Computed values

compound	space group	theory	remark	result	experiment
Cs2MnCl6	Fm-3m	DFT (PBEsol)	-	Hill shear modulus 6.63 GPa; Young's modulus E in the Hill approximation 16.84 GPa; elastic stiffness constant C11 19.16 GPa; elastic stiffness constant C12 8.73 GPa; elastic stiffness constant C44 7.79 GPa; maximum spin magnetic moment on a single atom 2.833 Bohr magnetons	-
zinc-blende GaP	F-43m	DFT (PBE)	-	Hill shear modulus 49.12 GPa; Young's modulus E in the Hill approximation 120.3 GPa; elastic stiffness constant C11 119.0 GPa; elastic stiffness constant C12 49.53 GPa; elastic stiffness constant C44 61.93 GPa	shear modulus = 56.5 GPa, Young's modulus = 140 GPa, C11 = 141 GPa, C12 = 62.53 GPa (single crystal, 300 K), C44 = 70.5 GPa (single crystal, 298 K)
Sr2TiPbO6	P4/mmm	DFT (PBE)	-	Hill shear modulus 75.46 GPa; Young's modulus E in the Hill approximation 190.3 GPa; elastic stiffness constant C11 253.8 GPa; elastic stiffness constant C12 76.06 GPa; elastic stiffness constant C13 71.75 GPa	-
TiSi5N8	I-4	DFT (LDA)	-	Hill shear modulus 100.4 GPa; Young's modulus E in the Hill approximation 265.5 GPa; elastic stiffness constant C11 321.8 GPa; elastic stiffness constant C12 245.3 GPa; elastic stiffness constant C13 200.5 GPa	-
LuSc2N3	Immm	MACE-MPA-0 (machine-learned potential)	-	Hill shear modulus 158.7 GPa; Young's modulus E in the Hill approximation 373.6 GPa; Poisson's ratio (Voigt–Reuss–Hill average) 0.177; longitudinal sound velocity v_l (polycrystalline) 7.615 km/s; polycrystalline shear wave velocity 4.770 km/s; elastic-constant Debye temperature T_D 679.8 K	-
GeSnPCl	R3m	PET-OMat-S (machine-learned potential)	doubtful: it relaxed to a cell whose proportions differ from the given one's by over 8%	Hill shear modulus 10.49 GPa; Young's modulus E in the Hill approximation 26.58 GPa; elastic stiffness constant C11 49.72 GPa; elastic stiffness constant C12 19.48 GPa; elastic stiffness constant C13 12.98 GPa; elastic stiffness constant C33 15.44 GPa	-
diindium pentatelluride	I4/m	RPBE	-	Hill shear modulus 3.73 GPa; Young's modulus E in the Hill approximation 9.50 GPa; elastic stiffness constant C11 19.47 GPa; elastic stiffness constant C12 -6.25 GPa; elastic stiffness constant C13 2.83 GPa	-
Hg3SSeTe	Imm2	Stillinger-Weber (force field)	-	Hill shear modulus 17.11 GPa; Young's modulus E in the Hill approximation 46.18 GPa; Poisson's ratio (Voigt–Reuss–Hill average) 0.350; longitudinal sound velocity v_l (polycrystalline) 3.025 km/s; polycrystalline shear wave velocity 1.455 km/s; elastic-constant Debye temperature T_D 158.9 K	-
In4PAsSb2	R3m	PET-MAD-S 1.6 (machine-learned potential)	-	Hill shear modulus 22.36 GPa; Young's modulus E in the Hill approximation 58.37 GPa; elastic stiffness constant C11 82.79 GPa; elastic stiffness constant C12 33.75 GPa; elastic stiffness constant C13 30.71 GPa; elastic stiffness constant C33 94.56 GPa	-
SnSi4Ge5	Cm	PET-OMat-S (machine-learned potential)	-	Hill shear modulus 44.26 GPa; Young's modulus E in the Hill approximation 107.9 GPa	-
BaSeS	Cc	DFT (r2SCAN)	-	Hill shear modulus 13.18 GPa; Young's modulus E in the Hill approximation 35.13 GPa	-
ordered GaTe0.5Se0.5	R3m	DFT (LDA)	-	Hill shear modulus 17.78 GPa; Young's modulus E in the Hill approximation 44.59 GPa; elastic stiffness constant C11 89.40 GPa; elastic stiffness constant C12 22.64 GPa; elastic stiffness constant C13 13.30 GPa	-
ordered AlP0.8As0.2	I-4m2	SevenNet-0 (machine-learned potential)	-	Hill shear modulus 32.82 GPa; Young's modulus E in the Hill approximation 87.16 GPa; elastic stiffness constant C11 132.9 GPa; elastic stiffness constant C12 50.02 GPa; elastic stiffness constant C13 69.13 GPa; elastic stiffness constant C33 116.8 GPa	-
In2BSbAs2	Imm2	DFT (PBEsol)	-	Hill shear modulus 35.96 GPa; Young's modulus E in the Hill approximation 90.87 GPa; Poisson's ratio (Voigt–Reuss–Hill average) 0.263; H_V (empirical estimate) 5.430 GPa; longitudinal sound velocity v_l (polycrystalline) 4.379 km/s; polycrystalline shear wave velocity 2.482 km/s	-
Ba3Nb2SnO9	P4/mmm	MACE-MPA-0 (machine-learned potential)	-	Hill shear modulus 74.10 GPa; Young's modulus E in the Hill approximation 186.8 GPa; Poisson's ratio (Voigt–Reuss–Hill average) 0.261; longitudinal sound velocity v_l (polycrystalline) 5.920 km/s; polycrystalline shear wave velocity 3.368 km/s; elastic-constant Debye temperature T_D 456.2 K	-
Al8P3As5	Amm2	GFN1-xTB (tight binding)	-	Hill shear modulus 31.86 GPa; Young's modulus E in the Hill approximation 82.79 GPa; Poisson's ratio (Voigt–Reuss–Hill average) 0.299; H_V (empirical estimate) 4.812 GPa; longitudinal sound velocity v_l (polycrystalline) 5.807 km/s; polycrystalline shear wave velocity 3.108 km/s	-